Within r²SCAN+rVV10, bare Ru(10$\bar{1}$0) following chlorine adsorption, 2.2 × 10¹⁴ cm⁻² Cl added (simulation cell with a 0.92 nm² cross-section parallel to the surface) (remark: its electronic state is in doubt; r2SCAN+rVV10's magnetism here may be an artefact) is found to have a mean QTAIM (Bader) atomic charge of added Cl bonded to 2 Ru of -0.48 e and an average Cl–Ru distance for added Cl with 2 bonded Ru neighbours of 2.391 Å. Within r²SCAN+rVV10, OH-terminated MgO(111) (initial bridging hydroxyl density 13.1 nm⁻²) with 13.1 OH/nm² exchanged for Cl (simulation cell with a 0.92 nm² cross-section parallel to the surface) (remark: a rebuilt layer, which a real surface needn't reach) is found to have a mean QTAIM (Bader) atomic charge of added Cl bonded to 2 Mg of -0.86 e and an average Cl–Mg distance for added Cl with 2 bonded Mg neighbours of 2.389 Å. Within r²SCAN+rVV10, Ge(110)-H surface (one H on each top Ge atom) at an adsorbed HCl coverage of 2.2 per nm² (simulation cell with a 1.36 nm² cross-section parallel to the surface) (remark: a rebuilt layer, which a real surface needn't reach) is found to have a mean QTAIM (Bader) atomic charge of added H bonded to 1 Ge of -0.31 e and an average H–Ge distance for added H with 1 bonded Ge neighbours of 1.533 Å. rearranged bare-surface C54-TiSi$_2$(001) with 15.3 Br atoms per nm² adsorbed (simulation cell with a 1.57 nm² cross-section parallel to the surface) was studied in r²SCAN+rVV10 (remark: a lower structure may exist; a rebuilt layer, which a real surface needn't reach; r2SCAN+rVV10's magnetism here may be an artefact), where its mean QTAIM (Bader) atomic charge of added Br bonded to 1 Si equals -0.67 e and its average Br–Si distance for added Br with 1 bonded Si neighbours equals 2.216 Å.